Calculated properties

crystal & symmetry & system & functional & remark & result \\
\hline
CdSnO2 & P4/nmm & at 2 GPa & rev-vdW-DF2 & - & volume 15.6 Å³/atom \\
tetragonal Pb2AlNbO6 & P4/mmm & - & SevenNet-l3i5 (machine-learned potential) & without LO-TO splitting & highest zone-center phonon frequency 683 cm-1 \\